Relaxed structures from a DFT study of Ti substituting for Si at the coincidence interface of tetragonal WSi2(110) with Si-terminated 3C-SiC(111)

They can include metastable forms and reference structures, such as a clean host or a free molecule. Learned potentials proposed many of the starting structures, and made any amorphous part.

A periodic cell (C36Si83TiW24), relaxed in r2SCAN with the first 30 atoms held:
144
Lattice="9.0288 0 0 4.4595 7.8506 0 -0.4558 -0.2653 24.1476" pbc="T T T"
Si -0.055 -0.036 20.827
Si 7.448 2.585 20.827
Si 1.467 2.605 20.884
Si 4.468 2.589 20.877
Si 2.936 5.221 20.877
Si 5.922 5.197 20.877
Si 2.953 -0.04 21.004
Si 5.972 -0.029 20.993
Si 8.93 5.203 21.004
C 8.975 1.719 21.373
C 4.418 4.322 21.438
C 2.96 1.753 21.627
C 5.986 1.76 21.574
C 7.391 4.273 21.568
C 10.493 4.323 21.627
C 5.844 6.931 21.568
C 8.92 6.942 21.581
C 11.993 6.951 21.574
Si 8.912 1.683 23.246
Si 4.374 4.296 23.319
Si 4.36 1.635 23.593
W 6.633 2.965 23.634
Si 11.082 5.598 23.593
W 4.332 6.918 23.634
Si 2.108 0.339 23.692
Si 6.671 0.378 23.738
W 2.113 2.98 23.669
Si 8.842 4.28 23.692
Si 6.616 5.601 23.697
W 8.863 6.909 23.809
Si 1.442 -0.015 1.745
Si 1.463 2.602 1.697
Si 5.967 2.614 1.726
Si 3.687 3.896 1.691
Si 8.206 3.876 1.746
Si 3.698 6.513 1.726
Si 5.991 -0.017 1.807
W 3.72 1.286 1.8
W 8.237 1.29 1.807
W 5.943 5.21 1.786
W 10.462 5.215 1.8
Si 8.192 6.518 1.812
Si 2.609 0.645 4.025
Si 7.134 0.648 4.028
Si 4.845 1.945 4.027
Si 9.365 1.947 4.038
W 2.585 3.255 4.036
W 7.097 3.255 4.036
Si 4.832 4.563 4.02
Si 9.356 4.565 4.026
Si 7.065 5.862 4.025
Si 11.591 5.867 4.027
W 4.814 7.179 4.036
W 9.331 7.181 4.057
Si 1.484 -0.009 6.295
Si 6.004 -0.01 6.314
W 3.735 1.302 6.293
W 8.253 1.299 6.288
Si 1.479 2.612 6.327
Si 5.986 2.609 6.305
Si 3.706 3.907 6.317
Si 8.232 3.91 6.295
W 5.961 5.22 6.278
W 10.483 5.22 6.293
Si 3.703 6.532 6.305
Si 8.226 6.539 6.298
W 7.123 3.258 8.514
Si 7.119 5.894 8.502
W 4.829 7.2 8.514
W 9.354 7.195 8.535
Si 2.624 0.654 8.592
Si 7.142 0.653 8.625
Si 4.849 1.957 8.608
Si 9.385 1.958 8.627
W 2.585 3.255 8.572
Si 4.802 4.546 8.606
Si 9.371 4.574 8.592
Si 11.603 5.865 8.608
W 6.016 5.253 10.615
Si 1.514 -0.01 10.788
W 3.759 1.258 10.837
W 8.264 1.305 10.816
Si 6.019 2.635 10.768
Si 8.246 3.937 10.788
W 10.456 5.263 10.837
Si 3.742 6.547 10.768
Si 8.222 6.537 10.811
Si 6.018 -0.001 11.024
Si 1.532 2.642 11.077
Ti 3.834 3.982 11.314
Si 5.931 5.203 13.136
Si -0.101 0.023 13.261
Si 3.005 0.021 13.277
Si 4.38 2.414 13.307
Si 7.477 2.516 13.261
Si 9.009 5.217 13.277
Si 11.769 5.231 13.307
Si 5.955 -0.038 13.361
Si 1.423 2.579 13.465
C 4.358 4.287 13.734
C 7.443 4.313 13.842
C 5.904 6.957 13.842
C 5.948 1.706 13.972
C 8.918 6.941 13.989
C 11.928 6.945 13.972
C 2.902 1.683 14.101
C 8.947 1.703 14.059
C 10.403 4.307 14.101
Si 4.394 4.308 15.745
Si 7.44 4.325 15.784
Si 5.913 6.948 15.784
Si 2.928 1.692 15.933
Si 5.939 1.702 15.85
Si 8.946 1.703 15.914
Si 10.425 4.326 15.933
Si 8.916 6.94 15.864
Si 11.92 6.939 15.85
C 5.914 3.465 16.412
C 4.412 6.046 16.412
C 1.427 0.812 16.521
C 4.45 0.822 16.533
C 7.434 0.823 16.501
C 2.932 3.457 16.498
C 8.917 3.455 16.521
C 7.411 6.064 16.468
C 10.42 6.079 16.533
Si 5.928 3.461 18.324
Si 4.415 6.06 18.324
Si 1.44 0.827 18.39
Si 4.451 0.819 18.419
Si 7.442 0.827 18.372
Si 2.94 3.462 18.371
Si 8.937 3.459 18.39
Si 7.424 6.072 18.386
Si 10.417 6.081 18.419
C -0.07 -0.053 18.961
C 1.442 2.59 18.998
C 4.441 2.572 18.999
C 7.426 2.58 18.961
C 2.908 5.206 18.999
C 5.92 5.196 18.985
C 2.934 -0.037 19.073
C 5.964 -0.033 19.083
C 8.923 5.185 19.073

A periodic cell (C36Si83TiW24), relaxed in r2SCAN with the first 30 atoms held:
144
Lattice="9.0288 0 0 4.4595 7.8506 0 -0.4558 -0.2653 24.1476" pbc="T T T"
Si -0.055 -0.036 20.827
Si 7.448 2.585 20.827
Si 1.467 2.605 20.884
Si 4.468 2.589 20.877
Si 2.936 5.221 20.877
Si 5.922 5.197 20.877
Si 2.953 -0.04 21.004
Si 5.972 -0.029 20.993
Si 8.93 5.203 21.004
C 8.975 1.719 21.373
C 4.418 4.322 21.438
C 2.96 1.753 21.627
C 5.986 1.76 21.574
C 7.391 4.273 21.568
C 10.493 4.323 21.627
C 5.844 6.931 21.568
C 8.92 6.942 21.581
C 11.993 6.951 21.574
Si 8.912 1.683 23.246
Si 4.374 4.296 23.319
Si 4.36 1.635 23.593
W 6.633 2.965 23.634
Si 11.082 5.598 23.593
W 4.332 6.918 23.634
Si 2.108 0.339 23.692
Si 6.671 0.378 23.738
W 2.113 2.98 23.669
Si 8.842 4.28 23.692
Si 6.616 5.601 23.697
W 8.863 6.909 23.809
Si 1.459 2.563 1.693
Si 5.964 2.573 1.726
Si 8.204 3.836 1.746
Si 3.683 3.857 1.694
Si 3.695 6.472 1.725
Si 5.899 7.795 1.749
W 3.714 1.246 1.804
W 8.231 1.247 1.813
W 5.939 5.169 1.785
W 10.456 5.176 1.802
Si 8.19 6.478 1.809
Si 10.447 7.793 1.811
Si 2.599 0.565 4.03
Si 7.127 0.57 4.03
Si 4.834 1.865 4.036
Si 9.356 1.867 4.04
W 2.575 3.177 4.036
W 7.089 3.18 4.039
Si 4.826 4.489 4.015
Si 9.348 4.489 4.027
Si 7.059 5.787 4.023
Si 11.584 5.791 4.031
W 4.806 7.102 4.043
W 9.322 7.104 4.062
W 3.721 1.185 6.306
W 8.241 1.186 6.297
Si 1.464 2.49 6.315
Si 5.977 2.493 6.292
Si 3.689 3.793 6.291
Si 8.22 3.798 6.297
W 5.954 5.108 6.281
W 10.471 5.107 6.298
Si 3.695 6.426 6.319
Si 8.212 6.43 6.316
Si 5.931 7.728 6.319
Si 10.45 7.724 6.315
W 7.107 3.109 8.514
Si 4.815 4.412 8.508
Si 7.082 5.762 8.543
W 4.806 7.042 8.541
Si 7.127 0.513 8.618
Si 4.845 1.802 8.579
Si 9.375 1.785 8.642
W 2.569 3.118 8.576
Si 9.357 4.425 8.576
Si 11.581 5.73 8.608
W 9.351 7.044 8.57
Si 2.579 0.491 8.704
W 5.976 5.019 10.621
W 3.751 1.163 10.843
W 8.225 1.169 10.813
Si 5.998 2.477 10.794
Si 3.732 3.748 10.791
Si 8.203 3.758 10.784
Si 8.2 6.35 10.775
Si 3.723 6.37 10.789
W 10.493 5.055 10.885
Si 1.469 2.394 10.995
Si 10.463 7.706 11.024
Ti 5.953 7.554 11.363
Si 5.953 5.245 13.13
Si 4.416 2.584 13.245
Si 7.49 2.608 13.24
Si 8.874 0.148 13.289
Si 3.098 0.155 13.323
Si 2.848 5.276 13.27
Si 9.049 5.29 13.292
Si 5.985 0.025 13.353
Si 1.462 2.701 13.46
C 5.935 7.076 13.737
C 4.422 4.391 13.82
C 7.484 4.402 13.845
C 5.964 1.784 13.928
C 8.976 1.83 14.042
C 8.953 7.013 14.005
C 11.945 7.005 13.984
C 2.956 1.825 14.081
C 10.469 4.414 14.106
Si 5.962 1.77 15.828
Si 4.436 4.381 15.758
Si 7.467 4.389 15.786
Si 5.934 7.025 15.763
Si 2.965 1.789 15.923
Si 8.973 1.792 15.903
Si 10.467 4.403 15.942
Si 8.945 7.004 15.872
Si 11.942 6.998 15.852
C 5.948 3.521 16.419
C 4.444 6.121 16.411
C 1.457 0.887 16.488
C 4.473 0.889 16.518
C 7.462 0.891 16.48
C 2.965 3.532 16.517
C 8.951 3.53 16.523
C 7.426 6.132 16.451
C 10.443 6.147 16.546
Si 5.947 3.493 18.325
Si 4.434 6.103 18.323
Si 1.457 0.867 18.377
Si 4.466 0.859 18.412
Si 7.459 0.869 18.363
Si 2.957 3.502 18.379
Si 8.955 3.5 18.392
Si 7.433 6.111 18.383
Si 10.432 6.121 18.426
C -0.054 -0.014 18.952
C 1.456 2.623 18.996
C 4.456 2.605 18.999
C 7.444 2.614 18.959
C 2.923 5.244 19
C 5.933 5.228 18.983
C 2.947 -0.002 19.063
C 5.979 0.005 19.078
C 8.934 5.222 19.071

A periodic cell (C36Si83TiW24), relaxed in r2SCAN with the first 30 atoms held:
144
Lattice="9.0288 0 0 4.4595 7.8506 0 -0.4558 -0.2653 24.1476" pbc="T T T"
Si -0.055 -0.036 20.827
Si 7.448 2.585 20.827
Si 1.467 2.605 20.884
Si 4.468 2.589 20.877
Si 2.936 5.221 20.877
Si 5.922 5.197 20.877
Si 2.953 -0.04 21.004
Si 5.972 -0.029 20.993
Si 8.93 5.203 21.004
C 8.975 1.719 21.373
C 4.418 4.322 21.438
C 2.96 1.753 21.627
C 5.986 1.76 21.574
C 7.391 4.273 21.568
C 10.493 4.323 21.627
C 5.844 6.931 21.568
C 8.92 6.942 21.581
C 11.993 6.951 21.574
Si 8.912 1.683 23.246
Si 4.374 4.296 23.319
Si 4.36 1.635 23.593
W 6.633 2.965 23.634
Si 11.082 5.598 23.593
W 4.332 6.918 23.634
Si 2.108 0.339 23.692
Si 6.671 0.378 23.738
W 2.113 2.98 23.669
Si 8.842 4.28 23.692
Si 6.616 5.601 23.697
W 8.863 6.909 23.809
Si 1.446 -0.013 1.745
Si 1.466 2.604 1.696
Si 5.97 2.616 1.726
Si 3.69 3.898 1.688
Si 8.209 3.879 1.745
Si 3.701 6.514 1.726
Si 5.993 -0.016 1.808
W 3.723 1.287 1.8
W 8.239 1.291 1.806
W 5.947 5.212 1.785
W 10.465 5.217 1.8
Si 8.195 6.521 1.813
Si 2.614 0.646 4.026
Si 7.138 0.65 4.03
Si 4.851 1.947 4.025
Si 9.369 1.949 4.033
W 2.59 3.259 4.033
W 7.104 3.259 4.036
Si 4.842 4.569 4.021
Si 9.36 4.568 4.026
Si 7.074 5.868 4.024
Si 11.595 5.871 4.025
W 4.82 7.182 4.036
W 9.335 7.184 4.06
Si 1.496 -0.009 6.304
Si 6.006 -0.008 6.328
W 3.746 1.3 6.293
W 8.261 1.304 6.286
Si 1.48 2.613 6.302
Si 5.998 2.612 6.296
Si 3.712 3.911 6.293
Si 8.238 3.92 6.304
W 5.975 5.229 6.278
W 10.487 5.231 6.293
Si 3.712 6.541 6.296
Si 8.229 6.54 6.325
W 2.604 3.267 8.523
W 7.127 3.264 8.519
Si 4.852 4.574 8.521
W 4.836 7.201 8.519
Si 2.644 0.656 8.606
Si 7.16 0.663 8.613
Si 4.877 1.969 8.585
Si 9.393 1.963 8.62
Si 9.383 4.591 8.606
Si 7.155 5.915 8.617
Si 11.627 5.884 8.585
W 9.376 7.208 8.577
W 5.982 5.232 10.656
Si 1.541 -0.015 10.773
W 8.252 1.299 10.806
W 3.763 1.391 10.809
Si 6.016 2.671 10.816
Si 3.721 3.917 10.787
Si 8.254 3.963 10.773
W 10.575 5.2 10.809
Si 3.772 6.527 10.816
Si 6.04 0.011 10.915
Si 1.487 2.616 11.105
Ti 8.296 6.579 11.306
Si 4.378 2.513 13.239
Si 2.825 5.181 13.239
Si 5.927 5.2 13.182
Si -0.121 0.016 13.267
Si 5.938 -0.048 13.316
Si 7.461 2.502 13.267
Si 2.908 0.054 13.367
Si 1.415 2.574 13.447
Si 8.989 5.117 13.367
C 4.393 4.308 13.835
C 5.914 1.69 13.938
C 7.426 4.278 13.91
C 8.872 6.914 13.896
C 11.897 6.923 13.938
C 5.866 6.959 13.91
C 2.92 1.726 14.081
C 8.943 1.701 14.056
C 10.45 4.302 14.081
Si 5.928 1.694 15.829
Si 4.403 4.313 15.761
Si 7.425 4.302 15.818
Si 5.886 6.947 15.818
Si 8.891 6.925 15.848
Si 11.908 6.933 15.829
Si 2.929 1.707 15.924
Si 8.943 1.701 15.91
Si 10.438 4.318 15.924
C 5.907 3.446 16.437
C 4.391 6.049 16.437
C 1.428 0.821 16.522
C 4.44 0.808 16.508
C 7.427 0.818 16.487
C 2.934 3.458 16.511
C 8.926 3.452 16.522
C 7.396 6.055 16.469
C 10.403 6.077 16.508
Si 5.925 3.45 18.331
Si 4.404 6.062 18.331
Si 1.439 0.831 18.391
Si 4.447 0.812 18.41
Si 7.44 0.825 18.364
Si 2.936 3.46 18.376
Si 8.94 3.456 18.391
Si 7.419 6.068 18.39
Si 10.409 6.081 18.41
C -0.073 -0.05 18.962
C 1.441 2.589 19.005
C 4.436 2.564 19
C 7.427 2.576 18.962
C 2.898 5.206 19
C 5.913 5.192 18.985
C 2.931 -0.04 19.072
C 5.961 -0.035 19.075
C 8.92 5.184 19.071

A periodic cell (C36Si83TiW24), relaxed in r2SCAN with the first 30 atoms held:
144
Lattice="9.0288 0 0 4.4595 7.8506 0 -0.4558 -0.2653 24.1476" pbc="T T T"
Si -0.055 -0.036 20.827
Si 7.448 2.585 20.827
Si 1.467 2.605 20.884
Si 4.468 2.589 20.877
Si 2.936 5.221 20.877
Si 5.922 5.197 20.877
Si 2.953 -0.04 21.004
Si 5.972 -0.029 20.993
Si 8.93 5.203 21.004
C 8.975 1.719 21.373
C 4.418 4.322 21.438
C 2.96 1.753 21.627
C 5.986 1.76 21.574
C 7.391 4.273 21.568
C 10.493 4.323 21.627
C 5.844 6.931 21.568
C 8.92 6.942 21.581
C 11.993 6.951 21.574
Si 8.912 1.683 23.246
Si 4.374 4.296 23.319
Si 4.36 1.635 23.593
W 6.633 2.965 23.634
Si 11.082 5.598 23.593
W 4.332 6.918 23.634
Si 2.108 0.339 23.692
Si 6.671 0.378 23.738
W 2.113 2.98 23.669
Si 8.842 4.28 23.692
Si 6.616 5.601 23.697
W 8.863 6.909 23.809
Si 1.41 -0.005 1.745
Si 5.934 2.623 1.723
Si 10.459 2.61 1.692
Si 3.655 3.905 1.692
Si 8.174 3.886 1.746
Si 12.695 6.522 1.725
Si 5.959 -0.008 1.809
W 3.687 1.292 1.8
W 8.202 1.298 1.81
W 5.91 5.217 1.782
W 10.429 5.222 1.802
Si 8.16 6.528 1.808
Si 2.544 0.659 4.026
Si 7.07 0.664 4.027
Si 4.78 1.96 4.027
Si 9.3 1.96 4.037
W 2.521 3.271 4.032
W 7.034 3.27 4.035
Si 4.769 4.58 4.014
Si 9.293 4.583 4.028
Si 7.002 5.88 4.019
Si 11.528 5.886 4.03
W 4.75 7.193 4.038
W 9.266 7.197 4.058
Si 1.386 0.011 6.317
Si 5.91 0.013 6.32
W 3.638 1.33 6.291
W 8.161 1.322 6.289
Si 5.894 2.63 6.293
Si 10.412 2.636 6.302
Si 3.609 3.935 6.304
Si 8.136 3.936 6.29
W 5.868 5.248 6.273
W 10.391 5.246 6.295
Si 8.128 6.563 6.298
Si 12.635 6.559 6.311
W 6.995 3.298 8.496
Si 4.708 4.617 8.537
Si 6.99 5.918 8.534
W 4.713 7.23 8.534
W 9.223 7.234 8.537
Si 2.501 0.687 8.597
Si 7.035 0.67 8.628
Si 4.742 1.983 8.595
Si 9.259 1.996 8.607
W 2.473 3.285 8.57
Si 9.252 4.612 8.565
Si 11.51 5.942 8.687
W 5.863 5.253 10.653
Si 1.304 -0.012 10.805
W 3.634 1.325 10.847
W 8.1 1.423 10.786
Si 5.861 2.703 10.811
Si 3.6 4.01 10.782
Si 8.071 3.974 10.773
W 10.277 5.264 10.805
Si 8.054 6.569 10.814
Si 5.856 0.065 10.914
Si 10.365 2.665 11.061
Ti 12.476 6.643 11.395
Si 7.537 2.532 13.235
Si 5.98 5.208 13.176
Si 3.088 0.044 13.287
Si 6.036 -0.036 13.312
Si 4.451 2.494 13.267
Si 9.074 5.217 13.256
Si 0.083 0.05 13.357
Si 1.499 2.593 13.435
Si 2.924 5.099 13.368
C 12.049 6.914 13.848
C 6.018 1.7 13.939
C 4.491 4.275 13.896
C 7.52 4.322 13.851
C 6.034 6.962 13.92
C 9.024 1.731 14.048
C 9.013 6.945 13.97
C 2.986 1.718 14.083
C 10.488 4.314 14.079
Si 5.999 1.702 15.828
Si 4.486 4.301 15.797
Si 7.507 4.325 15.785
Si 12.006 6.927 15.823
Si 6.001 6.951 15.824
Si 2.997 1.71 15.925
Si 9.019 1.713 15.909
Si 10.501 4.324 15.925
Si 8.987 6.946 15.851
C 5.996 3.452 16.438
C 4.483 6.054 16.427
C 1.495 0.825 16.525
C 4.511 0.825 16.522
C 7.501 0.815 16.464
C 2.995 3.462 16.518
C 8.989 3.46 16.516
C 7.49 6.061 16.482
C 10.494 6.083 16.504
Si 5.973 3.454 18.332
Si 4.452 6.066 18.332
Si 1.48 0.834 18.393
Si 4.487 0.821 18.412
Si 7.481 0.823 18.358
Si 2.975 3.462 18.381
Si 8.979 3.46 18.389
Si 7.468 6.071 18.393
Si 10.46 6.084 18.408
C -0.036 -0.048 18.959
C 1.475 2.592 19.006
C 4.475 2.571 19.001
C 7.467 2.574 18.957
C 2.941 5.209 19
C 5.955 5.195 18.985
C 2.969 -0.036 19.073
C 5.998 -0.032 19.073
C 8.963 5.186 19.07

A periodic cell (C36Si83TiW24), relaxed in r2SCAN with the first 30 atoms held:
144
Lattice="9.0288 0 0 4.4595 7.8506 0 -0.4558 -0.2653 24.1476" pbc="T T T"
Si -0.055 -0.036 20.827
Si 7.448 2.585 20.827
Si 1.467 2.605 20.884
Si 4.468 2.589 20.877
Si 2.936 5.221 20.877
Si 5.922 5.197 20.877
Si 2.953 -0.04 21.004
Si 5.972 -0.029 20.993
Si 8.93 5.203 21.004
C 8.975 1.719 21.373
C 4.418 4.322 21.438
C 2.96 1.753 21.627
C 5.986 1.76 21.574
C 7.391 4.273 21.568
C 10.493 4.323 21.627
C 5.844 6.931 21.568
C 8.92 6.942 21.581
C 11.993 6.951 21.574
Si 8.912 1.683 23.246
Si 4.374 4.296 23.319
Si 4.36 1.635 23.593
W 6.633 2.965 23.634
Si 11.082 5.598 23.593
W 4.332 6.918 23.634
Si 2.108 0.339 23.692
Si 6.671 0.378 23.738
W 2.113 2.98 23.669
Si 8.842 4.28 23.692
Si 6.616 5.601 23.697
W 8.863 6.909 23.809
Si 5.957 2.608 1.72
Si 10.48 2.595 1.69
Si 3.678 3.891 1.686
Si 8.196 3.87 1.741
Si 3.687 6.506 1.72
Si 5.891 7.83 1.741
W 3.709 1.278 1.797
W 8.224 1.282 1.803
W 5.932 5.203 1.778
W 10.45 5.209 1.796
Si 8.181 6.512 1.806
Si 10.44 7.827 1.806
Si 2.587 0.631 4.018
Si 7.111 0.634 4.017
Si 4.823 1.932 4.023
Si 9.341 1.932 4.025
W 2.563 3.242 4.02
W 7.077 3.242 4.03
Si 4.814 4.553 4.006
Si 9.333 4.553 4.019
Si 7.046 5.852 4.014
Si 11.568 5.855 4.023
W 4.792 7.167 4.029
W 9.309 7.168 4.051
Si 1.455 -0.033 6.289
Si 5.967 -0.032 6.307
W 3.703 1.281 6.282
W 8.219 1.279 6.279
Si 1.44 2.589 6.29
Si 5.956 2.59 6.292
Si 3.676 3.89 6.276
Si 8.197 3.896 6.29
W 5.936 5.205 6.261
W 10.45 5.202 6.282
Si 3.672 6.514 6.292
Si 8.194 6.52 6.305
W 2.571 3.247 8.499
W 7.068 3.24 8.508
Si 4.792 4.54 8.515
Si 7.071 5.866 8.53
W 4.786 7.16 8.508
W 9.309 7.168 8.542
Si 2.574 0.643 8.611
Si 7.097 0.626 8.609
Si 4.832 1.922 8.59
Si 9.32 1.92 8.576
Si 9.338 4.535 8.611
Si 11.565 5.867 8.59
W 5.93 5.202 10.63
Si 1.447 -0.062 10.831
W 3.74 1.271 10.844
W 8.197 1.266 10.784
Si 5.955 2.631 10.824
Si 3.675 3.889 10.82
Si 8.168 3.903 10.831
W 10.459 5.239 10.844
Si 3.707 6.493 10.824
Si 8.155 6.497 10.83
Ti 1.434 2.585 10.915
Si 5.972 -0.029 11.021
Si 5.947 5.212 13.163
Si -0.076 0.03 13.279
Si 3.037 0.057 13.306
Si 4.403 2.506 13.278
Si 7.495 2.534 13.279
Si 2.832 5.206 13.278
Si 9.056 5.228 13.306
Si 5.984 -0.022 13.371
Si 1.469 2.606 13.489
C 4.414 4.32 13.826
C 7.483 4.333 13.853
C 5.942 6.982 13.853
C 5.963 1.728 13.965
C 8.977 1.721 14.048
C 11.954 6.947 13.965
C 8.947 6.958 14.001
C 2.961 1.721 14.115
C 10.465 4.341 14.115
Si 5.961 1.721 15.849
Si 4.431 4.33 15.764
Si 7.469 4.338 15.793
Si 11.947 6.949 15.849
Si 5.939 6.967 15.793
Si 2.967 1.719 15.945
Si 8.975 1.719 15.912
Si 10.467 4.347 15.945
Si 8.943 6.956 15.874
C 5.947 3.477 16.431
C 4.438 6.069 16.431
C 1.457 0.834 16.521
C 4.479 0.836 16.544
C 7.46 0.837 16.496
C 2.964 3.476 16.522
C 8.951 3.47 16.521
C 7.436 6.079 16.475
C 10.445 6.098 16.545
Si 5.947 3.468 18.328
Si 4.43 6.073 18.328
Si 1.456 0.839 18.39
Si 4.468 0.827 18.424
Si 7.459 0.837 18.369
Si 2.957 3.472 18.381
Si 8.955 3.468 18.39
Si 7.438 6.08 18.39
Si 10.433 6.092 18.424
C -0.056 -0.041 18.964
C 1.457 2.599 19.006
C 4.457 2.579 19.007
C 7.443 2.587 18.964
C 2.921 5.216 19.007
C 5.933 5.204 18.991
C 2.948 -0.029 19.077
C 5.98 -0.024 19.089
C 8.937 5.193 19.077

A periodic cell (C36Si83TiW24), relaxed in r2SCAN with the first 30 atoms held:
144
Lattice="9.0288 0 0 4.4595 7.8506 0 -0.4558 -0.2653 24.1476" pbc="T T T"
Si -0.055 -0.036 20.827
Si 7.448 2.585 20.827
Si 1.467 2.605 20.884
Si 4.468 2.589 20.877
Si 2.936 5.221 20.877
Si 5.922 5.197 20.877
Si 2.953 -0.04 21.004
Si 5.972 -0.029 20.993
Si 8.93 5.203 21.004
C 8.975 1.719 21.373
C 4.418 4.322 21.438
C 2.96 1.753 21.627
C 5.986 1.76 21.574
C 7.391 4.273 21.568
C 10.493 4.323 21.627
C 5.844 6.931 21.568
C 8.92 6.942 21.581
C 11.993 6.951 21.574
Si 8.912 1.683 23.246
Si 4.374 4.296 23.319
Si 4.36 1.635 23.593
W 6.633 2.965 23.634
Si 11.082 5.598 23.593
W 4.332 6.918 23.634
Si 2.108 0.339 23.692
Si 6.671 0.378 23.738
W 2.113 2.98 23.669
Si 8.842 4.28 23.692
Si 6.616 5.601 23.697
W 8.863 6.909 23.809
Si 1.434 -0.019 1.744
Si 1.454 2.597 1.693
Si 5.959 2.609 1.725
Si 3.679 3.892 1.691
Si 8.198 3.872 1.745
Si 3.69 6.508 1.725
W 3.711 1.281 1.798
W 8.228 1.285 1.803
W 5.933 5.204 1.78
W 10.453 5.209 1.797
Si 8.182 6.513 1.81
Si 10.442 7.829 1.808
Si 2.589 0.631 4.024
Si 7.117 0.639 4.025
Si 4.83 1.933 4.023
Si 9.348 1.937 4.035
W 2.565 3.244 4.032
W 7.079 3.247 4.032
Si 4.816 4.555 4.013
Si 9.334 4.556 4.024
Si 7.048 5.853 4.022
Si 11.572 5.861 4.023
W 4.797 7.168 4.032
W 9.31 7.17 4.05
Si 1.447 -0.006 6.317
Si 5.975 -0.026 6.315
W 3.717 1.279 6.277
W 8.206 1.272 6.268
Si 1.449 2.595 6.324
Si 5.953 2.594 6.296
Si 3.679 3.893 6.29
Si 8.215 3.878 6.317
W 5.94 5.209 6.271
W 10.454 5.217 6.277
Si 3.673 6.512 6.296
Si 8.193 6.52 6.298
W 7.041 3.26 8.521
Si 4.806 4.549 8.528
Si 7.083 5.874 8.543
W 4.789 7.129 8.521
Si 2.619 0.629 8.584
Si 7.114 0.638 8.644
Si 4.834 1.927 8.614
W 2.584 3.256 8.561
Si 9.346 4.582 8.584
Si 11.569 5.868 8.614
W 9.329 7.181 8.555
Ti 9.363 1.945 8.718
W 5.944 5.212 10.644
Si 1.448 -0.004 10.798
W 3.72 1.272 10.833
Si 3.679 3.893 10.833
Si 8.217 3.879 10.798
W 10.449 5.225 10.832
W 8.195 1.267 10.887
Si 5.955 2.635 10.859
Si 3.708 6.494 10.859
Si 8.164 6.504 10.857
Si 5.957 -0.036 11.034
Si 1.465 2.605 11.141
Si 5.947 5.212 13.17
Si -0.07 0.015 13.286
Si 3.032 0.046 13.291
Si 4.401 2.514 13.269
Si 7.485 2.547 13.286
Si 2.837 5.2 13.269
Si 9.044 5.229 13.291
Si 5.982 -0.023 13.377
Si 1.443 2.591 13.479
C 4.415 4.32 13.833
C 7.48 4.337 13.864
C 5.943 6.977 13.864
C 5.954 1.727 13.963
C 11.949 6.94 13.963
C 8.944 6.956 13.996
C 2.945 1.722 14.084
C 8.964 1.713 14.052
C 10.458 4.325 14.084
Si 5.954 1.719 15.848
Si 4.429 4.329 15.764
Si 7.464 4.338 15.796
Si 11.942 6.943 15.848
Si 5.936 6.963 15.796
Si 2.958 1.718 15.925
Si 8.965 1.713 15.914
Si 10.461 4.339 15.925
Si 8.937 6.952 15.87
C 5.943 3.474 16.433
C 4.434 6.067 16.433
C 1.452 0.833 16.518
C 4.469 0.835 16.534
C 7.451 0.832 16.496
C 2.958 3.472 16.512
C 8.948 3.467 16.518
C 7.433 6.077 16.48
C 10.439 6.088 16.534
Si 5.944 3.466 18.329
Si 4.428 6.072 18.329
Si 1.454 0.838 18.388
Si 4.463 0.827 18.418
Si 7.455 0.834 18.369
Si 2.953 3.469 18.375
Si 8.954 3.466 18.388
Si 7.436 6.079 18.391
Si 10.43 6.087 18.418
C -0.058 -0.042 18.964
C 1.454 2.597 19.005
C 4.453 2.578 19.005
C 7.441 2.586 18.964
C 2.919 5.214 19.005
C 5.931 5.202 18.992
C 2.945 -0.03 19.076
C 5.975 -0.027 19.084
C 8.935 5.191 19.076
